Computed values

PBE+D3(BJ) gives trigonal WNbS₃Se (P3m1) a volume per atom of 18.6 Å³ per atom.

SevenNet-l3i5+D3(BJ) (machine-learned potential) predicts that monoclinic ordered Mg₀.₂₅Zn₀.₇₅S (Pm) (Pm-ordered, unlike-pair fraction 33%) has a total energy with respect to the Pmn21-ordered phase of 1.377 meV per atom.

DFT-PBE predicts that L1₂-ordered AgPt₃ (remark: doubtful) has a mean magnitude of the group velocity on the Fermi surface of 3.801 10⁵ m/s.

As measured, Co2SiO4 (olivine, Pnma) at ambient pressure has an ordered moment of 3.37 μB (single crystal, for Co, 2.5 K, Co2 site (x,1/4,z), total moment, single-crystal neutron diffraction). DFT-PBE gives Co2SiO4 (Fd-3m) (at 4 GPa) an average DOS within approximately ±0.4 eV of the Fermi level of 0.584 states/eV per atom, a spin polarisation of the electronic states near the Fermi level of -97.41 % and a largest atomic spin magnetic moment of 2.590 μB.

DFT-PBE predicts that cubic CdAl₂Se₄ (cadmium aluminum selenide) (Fd3̄m) has a shear modulus (VRH average) of 25.92 GPa, an aggregate Young's modulus Y (VRH) of 68.45 GPa, a second-order elastic constant C11 of 80.12 GPa, a second-order elastic constant C12 of 55.07 GPa and a second-order elastic constant C44 of 42.00 GPa.

SCAN predicts that SbBAs2 (P-3m1) has an average DOS within approximately ±0.2 eV of the Fermi level of 0.338 states/eV per atom.

PET-OMat-S (machine-learned potential) gives tetragonal TaVFe₂ (P4/mmm) a lowest optical phonon frequency at Γ (imaginary shown as negative) of 117.7 cm^-1.

revPBE gives trigonal Ti₄Al₂CN (P3̄m1) (-2.4% equibiaxial strain in (101̄0)) a calculated Eg of 0.00 eV.

MACE-MPA-0 (machine-learned potential) predicts that tetragonal NaLaMn₂O₆ (P4/mmm) (remark: not the ground state) has a second-order elastic constant C44 of 67.18 GPa.

DFT-PBEsol gives tetragonal PtRhAl₄ (P4/mmm) ([100] axis strained by +4.5%, remaining dimensions unchanged) a mean distance to the closest neighbouring atom of 2.570 Å, a shortest center-to-vertex distance in the Pt coordination polyhedron of 2.566 Å and a maximum first-shell bond length around platinum of 2.776 Å.

In experiments on CdTe (F-43m), the density is 5.854 g/cm³ (given as specific gravity). DFT-PBEsol gives rock-salt cadmium telluride a calculated density of 7.363 g/cc, a mean distance to the closest neighbouring atom of 3.002 Å, a length of lattice vector a of 6.005 Å and a minimum nearest-neighbour distance for Cd of 3.002 Å.

r2SCAN+D3(BJ) gives tetragonal LuOBiS₂ (P4/nmm) a second-order elastic constant C44 of 11.57 GPa and a Poisson's ratio νH in the Hill approximation of 0.315.